Calculated properties

[RPBE] interstitial H at the Σ7 (321)[-111] symmetric tilt grain boundary in CsCl-type RuAl, one solute atom per 1.00 nm² (remark: not checked against measurements): E_seg,min (bulk interstitial reference in RuAl, negative = bound) = -0.40 eV